Computed values

When MgAg2I4 in P-42m is calculated with DFT-PBEsol (remark: without LO-TO splitting), the ω_max(Γ) is 257 cm^-1. We ran PET-MAD-S 1.6 (machine-learned potential) on Zn3Sc4Si in R-3m and found that its heat of formation is -0.53 eV per atom. We ran DFT-PBEsol on AgAl3As2Te2 in P-4m2 (+1.6% biaxial strain in the (100) plane, other dimensions held) and found that its strain energy per atom is 5.722 meV/atom and its avg. in-plane stress (+ = tension) is 2.112 GPa. When Rh3W in P63/mmc is calculated with hybrid DFT (HSE06), the calculated bandgap is 0.00 eV. When In2CuAsTe2 in I-4m2 is calculated with B3PW91, the calculated bandgap is 0.77 eV. When ZnSbS3 in C2/m is calculated with rVV10 (remark: without LO-TO splitting), the ω_max(Γ) is 309 cm^-1. We ran PET-OMAD-S (machine-learned potential) on ordered Ga0.4Al0.6P0.6Sb0.4 in Imm2 and found that its Debye temperature Θ_D from the average sound velocity is 351.6 K. When CuIr2Ta in P4/mmm is calculated with DFT (LDA) (remark: without LO-TO splitting), the ω_max(Γ) is 226 cm^-1. We ran DFT (r2SCAN) on Mg3Cu4Al in P4/mmm (on the lattice of Mg3Rh4Al) and found that its mean distance to the closest neighbouring atom is 2.621 Å and its average distance from the Cu site to its first coordination shell is 2.753 Å. When Cu4SSeTe2 in P3m1 is calculated with optB88-vdW, the electronic DOS in a window of about ±0.2 eV centered on the Fermi energy is 0.744 states/eV per atom. When Fe2Ge in P63/mmc is calculated with DFT-PBEsol, the electronic DOS in a window of about ±0.2 eV centered on the Fermi energy is 0.959 states/eV per atom, the spin polarization near the Fermi level is -39.69 % and the largest atomic spin magnetic moment is 2.278 Bohr magnetons. We ran DFT (r2SCAN) on Pt8Co in I4/mmm (under 15 GPa) and found that its volume per atom is 14.2 Å3/atom.